Q: What does HSE06 give for the (010) surface of Cs2Cd2OSe2 (C2/m) (4.3 Å film)?
A: The mean NN distance is 2.440 Å, the film thickness t from the outermost nuclear positions is 4.211 Å and the smallest interatomic separation is 2.085 Å.

Q: What does HSE06 give for YCuO3 (Pnma)?
A: The mean atomic volume is 11.3 Å³ per atom.

Task: estimate the PET-MAD-S 1.6 (machine-learned potential) result for a neutral Sn-on-Rh antisite defect (site 2 of 2) in Sc5Rh4Sn (P4/mmm) (pure-element reservoirs, 40-atom supercell).
Answer: ΔEf 1.42 eV

Task: estimate the MS-B86bl result for the (010) surface of SrZrO3 (C2/c) (10.0 Å film) (remark: doubtful: it includes the strain energy of another functional's geometry).
Answer: surface energy per unit area 1.02 J m⁻²